Q: What does HSE06, as a correction to r2SCAN+rVV10 give for the (1 1 0) face of Zn₂HgS₃ (space group Cmc2₁)?
A: The HSE06 ionisation potential (IP) for the lowest-energy facet is 6.45 eV and the depth of the HSE06 conduction band minimum below the vacuum level is 4.16 eV.

Task: estimate the HSE06, as a correction to r2SCAN+rVV10 result for the (1 0 0) face of InNHF (space group P2₁2₁2₁).
Answer: HSE06 ionisation potential (IP) for the lowest-energy facet 7.54 eV and depth of the HSE06 conduction band minimum below the vacuum level 4.06 eV

Task: estimate the HSE06, as a correction to r2SCAN+rVV10 result for the (0 0 1) face of InCd₃LiS₅ (space group Pm).
Answer: HSE06 ionisation potential (IP) for the lowest-energy facet 7.02 eV and depth of the HSE06 conduction band minimum below the vacuum level 5.06 eV

Task: estimate the HSE06, as a correction to r2SCAN+rVV10 result for the (100) surface of Hg2SO3F4 (space group P21/c).
Answer: HSE06 ionisation potential (IP) for the lowest-energy facet 9.22 eV and depth of the HSE06 conduction band minimum below the vacuum level 6.02 eV

Task: estimate the HSE06, as a correction to r2SCAN+rVV10 result for the (1 0 0) face of Sc₃AsS₃ (space group I4₁32).
Answer: HSE06 ionisation potential (IP) for the lowest-energy facet 5.15 eV and depth of the HSE06 conduction band minimum below the vacuum level 4.38 eV

Q: What does HSE06, as a correction to r2SCAN give for the (0001) face of K₄Rb₆Cs₄Si₄Te₃F₂₄ (space group R3̄m) (remark: about 0.5 eV more on a face of like energy)?
A: The HSE06 ionisation potential (IP) for the lowest-energy facet is 3.00 eV and the depth of the HSE06 conduction band minimum below the vacuum level is 0.04 eV.

Task: estimate the HSE06, as a correction to r2SCAN result for the (0001) face of Sc₄LiNa₂RbO₈ (space group P6₃/mmc).
Answer: HSE06 ionisation potential (IP) for the lowest-energy facet 1.62 eV and depth of the HSE06 conduction band minimum below the vacuum level -3.65 eV

Task: estimate the HSE06, as a correction to r2SCAN+rVV10 result for the (0001) face of MoW₃Ta₃LaSe₁₄ (space group P6̄).
Answer: HSE06 ionisation potential (IP) for the lowest-energy facet 3.39 eV and depth of the HSE06 conduction band minimum below the vacuum level 1.98 eV

Task: estimate the HSE06, as a correction to r2SCAN result for the (0 0 1) face of LiKO (space group P4/nmm).
Answer: HSE06 ionisation potential (IP) for the lowest-energy facet 1.86 eV and depth of the HSE06 conduction band minimum below the vacuum level -2.63 eV

Task: estimate the HSE06, with the vacuum from r2SCAN+rVV10 result for the (0 1 0) face of ZnYTlS₃ (space group Cmcm).
Answer: HSE06 ionisation potential (IP) for the lowest-energy facet 4.99 eV

Q: What does HSE06, as a correction to r2SCAN+rVV10 give for the (0 0 1) face of HgLiNaSiS₄ (space group I4̄) (remark: from the mean of two faces 1.4 eV apart; about 0.5 eV more on a face of like energy)?
A: The HSE06 ionisation potential (IP) for the lowest-energy facet is 6.23 eV and the depth of the HSE06 conduction band minimum below the vacuum level is 2.96 eV.

Q: What does HSE06, as a correction to r2SCAN+rVV10 give for the (0 0 1) face of Cd₂GeS₄ (space group I4̄) (remark: about 0.8 eV more on a face of like energy)?
A: The HSE06 ionisation potential (IP) for the lowest-energy facet is 6.40 eV and the depth of the HSE06 conduction band minimum below the vacuum level is 3.50 eV.

Task: estimate the HSE06, as a correction to r2SCAN+rVV10 result for the (100) surface of Hg2CdSeS2 (space group Cmc21).
Answer: HSE06 ionisation potential (IP) for the lowest-energy facet 5.48 eV and depth of the HSE06 conduction band minimum below the vacuum level 4.60 eV

Q: What does HSE06, as a correction to r2SCAN+rVV10 give for the (0 0 1) face of Hg₃B₂F₈S₂ (space group I4̄) (remark: the crystal distorts in a learned potential)?
A: The HSE06 ionisation potential (IP) for the lowest-energy facet is 10.29 eV and the depth of the HSE06 conduction band minimum below the vacuum level is 8.66 eV.

Q: What does HSE06, as a correction to r2SCAN+rVV10 give for the (0 0 1) face of HgZn₈OHSe₈Cl (space group P2₁/m)?
A: The HSE06 ionisation potential (IP) for the lowest-energy facet is 7.25 eV and the depth of the HSE06 conduction band minimum below the vacuum level is 5.25 eV.

Task: estimate the HSE06, as a correction to r2SCAN+rVV10 result for the (1 1 2̄) face of CdCu₂GeTeS₃ (space group Cm) (remark: a learned potential puts a cut that couldn't be used 0.12 J/m² lower).
Answer: HSE06 ionisation potential (IP) for the lowest-energy facet 5.52 eV and depth of the HSE06 conduction band minimum below the vacuum level 4.28 eV